Calculated properties

According to SCAN, Sr₂TiNbO₆ (strontium titanium niobium oxide) [P4/mmm] (shear strain of +0.75% between the [110] and [001] directions) has a density of states within about 0.2 eV of the Fermi level of 0.214 states/eV per atom.